Formula & Case & Method & Remark & Result \\
\hline
TiN(100) (clean surface) & surface Ti atom (bonded to H and 5 N; 0.1 Å below the adsorbate-free surface's top heavy atom; one of 2 alike) beside intact adsorbed trisilylamine, coverage 0.86 per nm² & r²SCAN ΔSCF on r²SCAN+rVV10 geometries & its lab check passed, but had no case like this; its calibration, in a metal, may not carry over; at best metastable, as a reacted form is lower & BE(Ti 2p3/2) relative to the Fermi edge with single-line experimental calibration 454.81 eV \\
bare TiSi$_{2}$ (001) substrate (C54 phase) & surface Ti atom (bonded to H and 8 Si, and to C and In of the adsorbate; level with the adsorbate-free surface's top heavy atom) beside reacted InMe3 (split into C2H6In (on Si and Ti) and CH3 (on Si)), coverage 0.64 per nm² & PBEsol ΔSCF on r²SCAN+rVV10 geometries & its lab check passed, but had no case like this; the thin slab distorts; the surface is metastable, as it has a lower form; its calibration, in a metal, may not carry over; other products may be lower & BE(Ti 2p3/2) relative to the Fermi edge with single-line experimental calibration 454.00 eV \\
amorphous HfO2 between TiN(001) electrodes with 5.2 more O per nm² & Ti atom (bonded to 2 O at 1.74 to 1.86 Å and 2 N at 1.96 to 2.00 Å; 1.6 Å from the defect's centre; 1.0 Å outside the electrode's outer plane) at a Ti vacancy (in the electrode's outer plane) in a stack & r²SCAN ΔSCF & atoms' shifts narrowly missed their lab check; one small model of the interface; the stack has a lower, rebuilt form; atoms move off their sites & Ti 2p3/2 XPS peak position in binding energy (E$_{F}$ = 0, calibrated to one measured peak) 456.30 eV; Ti 2p XPS peak shift on the binding-energy scale, measured from the mean position inside the defect-free electrode 1.24 eV \\
metal-insulator-metal stack (amorphous Al$_{2}$O$_{3}$, TiN(001) electrodes, O excess of 5.2 atoms/nm²) & mean line of the regular Ti atoms inside the electrode in a stack & LAK ΔSCF on r²SCAN geometries & one small model of the interface; the stack has a lower, rebuilt form & Ti 2p3/2 XPS peak position in binding energy (E$_{F}$ = 0, calibrated to one measured peak) 454.91 eV \\
bare anatase TiO2(101) & surface Ti atom (bonded to 6 O; 1.4 Å below the surface's top heavy atom; one of 6 alike) & PBEsol ΔSCF on r²SCAN+rVV10 geometries & its calibration, in a metal, may not carry over; less sure for a transition metal in a compound & Ti 2p3/2 binding energy (referenced to the vacuum level, calibrated to one measured line) 463.06 eV \\
TiN(001)/amorphous ZrO$_{2}$/TiN(001) & Ti atom (bonded to 5 N at 2.08 to 2.13 Å and 1 O at 2.13 Å; in the electrode's outer plane) in a stack & PBEsol ΔSCF on r²SCAN geometries & atoms' shifts narrowly missed their lab check; one small model of the interface; the stack has a lower, rebuilt form & Ti 2p3/2 XPS peak position in binding energy (E$_{F}$ = 0, calibrated to one measured peak) 455.77 eV; Ti 2p binding energy shift relative to the average peak position in the electrode interior 0.20 eV; initial-state contribution to the Ti 2p core-level shift relative to the mean line inside the electrode 0.25 eV; final-state contribution to the Ti 2p core-level shift relative to the mean line inside the electrode -0.05 eV \\
NiAl(110) (clean surface) & Ti atom (bonded to 4 Br, and to Ni of the surface) of intact adsorbed TiBr4, coverage 1.08 per nm² & RPBE ΔSCF on r²SCAN+rVV10 geometries & its lab check passed, but had no case like this; its calibration, in a metal, may not carry over; less sure for a transition metal in a compound & BE(Ti 2p3/2) relative to the Fermi edge with single-line experimental calibration 454.90 eV \\
Ti$_{3}$AlC(001)/amorphous HfO$_{2}$/Ti$_{3}$AlC(001) & Ti atom (bonded to 1 O at 2.00 Å, 1 C at 2.09 Å and 4 Al at 2.74 to 3.05 Å; in the electrode's outer plane) in a stack & r²SCAN ΔSCF & atoms' shifts narrowly missed their lab check; one small model of the interface; the stack's own moments are left out & Ti 2p3/2 XPS peak position in binding energy (E$_{F}$ = 0, calibrated to one measured peak) 454.19 eV; Ti 2p binding energy shift relative to the average peak position in the electrode interior -0.04 eV \\
α-cristobalite SiO$_{2}$ (101) with silanol number α$_{OH}$ = 4.9 nm⁻² (single silanols) & Ti atom (in C12H33N4Ti; bonded to 4 N, and to O of the surface) of reacted Ti(NEtMe)4 (turned into C12H33N4Ti (with H from the slab, on O)), coverage 0.61 per nm² & HSE06 ΔSCF on r²SCAN+rVV10 geometries & its lab check passed, but had no case like this; its calibration, in a metal, may not carry over; other products may be lower; less sure for a transition metal in a compound & titanium 2p3/2 ionisation energy referred to the adsorbate-free surface's vacuum level after calibration against a single measured line 461.48 eV \\
β-Si$_{3}$N$_{4}$(0001) surface with 6.0 NH$_{2}$ and 6.0 NH groups per nm² & Ti atom (bonded to 4 O, and to N of the surface) of intact adsorbed Ti(OiPr)4, coverage 0.67 per nm² & PBEsol ΔSCF on r²SCAN+rVV10 geometries & its lab check passed, but had no case like this; its calibration, in a metal, may not carry over; less sure, as electrons probably drifted into a level that the hole pulls down; less sure for a transition metal in a compound & titanium 2p3/2 ionisation energy referred to the adsorbate-free surface's vacuum level after calibration against a single measured line 460.84 eV \\